Formula & Symmetry & Case & Method & Result & observed \\
\hline
ScAlNb2N4 & P-3m1, trigonal & - & an independent-particle absorption spectrum (r2SCAN+rVV10, shifted to HSE06's gap) & birefringence value (Δn) at λ = 589 nm 0.609; refractive index at 589 nm 4.52; calculated energy of the absorption threshold above the fundamental gap 0.09 eV & - \\
Al4Si4C7 & R-3m & - & an independent-particle absorption spectrum (r2SCAN+rVV10, shifted to HSE06's gap) & birefringence value (Δn) at λ = 589 nm 0.174; refractive index at 589 nm 2.67; calculated energy of the absorption threshold above the fundamental gap 1.86 eV & - \\
Ba2P2Se6 & P21/c & - & an independent-particle absorption spectrum (r2SCAN, shifted to HSE06's gap) & birefringence value (Δn) at λ = 589 nm 0.137; refractive index at 589 nm 2.52; calculated energy of the absorption threshold above the fundamental gap 0.19 eV & - \\
SrZnO2 & Pnma, orthorhombic & - & an independent-particle absorption spectrum (r2SCAN, shifted to HSE06's gap) & birefringence value (Δn) at λ = 589 nm 0.043; refractive index at 589 nm 1.94; calculated energy of the absorption threshold above the fundamental gap 0.05 eV & - \\
InSnCl3 & Cmc21, orthorhombic & - & an independent-particle absorption spectrum (r2SCAN+rVV10, shifted to HSE06's gap) & birefringence value (Δn) at λ = 589 nm 0.023; refractive index at 589 nm 2.41; calculated energy of the absorption threshold above the fundamental gap 0.09 eV & - \\
B4 ZnO & - & - & an independent-particle absorption spectrum (r2SCAN+rVV10, shifted to HSE06's gap) & birefringence value (Δn) at λ = 589 nm 0.003; refractive index at 589 nm 2.05; calculated energy of the absorption threshold above the fundamental gap 0.01 eV & size of the birefringence 0.016 (zincite, at 589 nm, uniaxial positive), refractive index 2.02 (average, white pigment) \\
AgGa3As2Se2 & P-4m2, tetragonal & - & an independent-particle absorption spectrum (r2SCAN+rVV10, shifted to HSE06's gap) & birefringence value (Δn) at λ = 589 nm 0.182; refractive index at 589 nm 3.29; calculated energy of the absorption threshold above the fundamental gap 0.04 eV & - \\
Tc2O5F4 & P-1 & - & an independent-particle absorption spectrum (r2SCAN+rVV10, shifted to HSE06's gap) & birefringence value (Δn) at λ = 589 nm 0.397; refractive index at 589 nm 2.35; calculated energy of the absorption threshold above the fundamental gap 0.10 eV & - \\
CaGe2S5 & Fd-3m, cubic & - & an independent-particle absorption spectrum (r2SCAN+rVV10, shifted to HSE06's gap) & birefringence value (Δn) at λ = 589 nm 0.000 & - \\
Br3F & Cm, monoclinic & - & an independent-particle absorption spectrum (r2SCAN+rVV10, shifted to HSE06's gap) & birefringence value (Δn) at λ = 589 nm 1.205; refractive index at 589 nm 2.31; calculated energy of the absorption threshold above the fundamental gap 0.12 eV & - \\
Hg3TiMoO2F8 & Pc & - & an independent-particle absorption spectrum (r2SCAN, shifted to HSE06's gap) & birefringence value (Δn) at λ = 589 nm 0.607; refractive index at 589 nm 2.14; calculated energy of the absorption threshold above the fundamental gap 0.02 eV & - \\
AgNbMoO6 & P-1, triclinic & - & an independent-particle absorption spectrum (r2SCAN, shifted to HSE06's gap) & birefringence value (Δn) at λ = 589 nm 0.372; refractive index at 589 nm 2.41; calculated energy of the absorption threshold above the fundamental gap 0.27 eV & - \\
olivine-type Ca2SiSe4 & - & - & an independent-particle absorption spectrum (r2SCAN+rVV10, shifted to HSE06's gap) & birefringence value (Δn) at λ = 589 nm 0.059; refractive index at 589 nm 2.30; calculated energy of the absorption threshold above the fundamental gap 0.36 eV & - \\
Na2PdC2 & P-3m1, trigonal & - & an independent-particle absorption spectrum (r2SCAN+rVV10, shifted to HSE06's gap) & birefringence value (Δn) at λ = 589 nm 1.278; refractive index at 589 nm 3.44; calculated energy of the absorption threshold above the fundamental gap 0.47 eV & - \\
KYTe2 & R-3m, rhombohedral & - & an independent-particle absorption spectrum (r2SCAN+rVV10, shifted to HSE06's gap) & birefringence value (Δn) at λ = 589 nm 0.261; refractive index at 589 nm 2.71; calculated energy of the absorption threshold above the fundamental gap 1.05 eV & - \\
Ti3O3N2 & Cmcm, orthorhombic & - & an independent-particle absorption spectrum (r2SCAN, shifted to HSE06's gap) & birefringence value (Δn) at λ = 589 nm 0.409; refractive index at 589 nm 2.81; calculated energy of the absorption threshold above the fundamental gap 0.14 eV & - \\
SrTiCl6 & P1, triclinic & - & an independent-particle absorption spectrum (r2SCAN+rVV10, shifted to HSE06's gap) & birefringence value (Δn) at λ = 589 nm 0.079; refractive index at 589 nm 2.04; calculated energy of the absorption threshold above the fundamental gap 0.06 eV & - \\
BaCuTeF & P4/nmm, tetragonal & - & an independent-particle absorption spectrum (r2SCAN+rVV10, shifted to HSE06's gap) & birefringence value (Δn) at λ = 589 nm 0.284; refractive index at 589 nm 2.68; calculated energy of the absorption threshold above the fundamental gap 0.70 eV & - \\
NbOCl2 & Pmn21, orthorhombic & - & an independent-particle absorption spectrum (r2SCAN+rVV10, shifted to HSE06's gap) & birefringence value (Δn) at λ = 589 nm 0.729; refractive index at 589 nm 2.46; calculated energy of the absorption threshold above the fundamental gap 0.21 eV & - \\
CuN3 & I41/amd & - & an independent-particle absorption spectrum (r2SCAN, shifted to HSE06's gap) & birefringence value (Δn) at λ = 589 nm 1.240; refractive index at 589 nm 2.56; calculated energy of the absorption threshold above the fundamental gap 0.06 eV & - \\
Ge2S3 & Cmcm, orthorhombic & - & an independent-particle absorption spectrum (r2SCAN+rVV10, shifted to HSE06's gap) & birefringence value (Δn) at λ = 589 nm 0.130; refractive index at 589 nm 2.58; calculated energy of the absorption threshold above the fundamental gap 0.21 eV & Ge2S3 (amorphous): refractive index 2.3 \\
CdSiP2 & I-42d & - & an independent-particle absorption spectrum (r2SCAN+rVV10, shifted to HSE06's gap) & birefringence value (Δn) at λ = 589 nm 0.032; refractive index at 589 nm 3.36; calculated energy of the absorption threshold above the fundamental gap 0.73 eV & size of the birefringence 0.051 (chalcopyrite, at 2066 nm, 300 K), refractive index 3.379 (at 632.8 nm, along c, 300 K) \\
BiSBr & Pnma, orthorhombic & gap: own, wavelength: 589, thickness: 500 & PBE+D3 & birefringence value (Δn) at λ = 589 nm 0.503 & - \\
ScGaOBr2 & Cmcm, orthorhombic & - & an independent-particle absorption spectrum (r2SCAN+rVV10, shifted to HSE06's gap) & birefringence value (Δn) at λ = 589 nm 0.050; refractive index at 589 nm 2.28; calculated energy of the absorption threshold above the fundamental gap 0.27 eV & - \\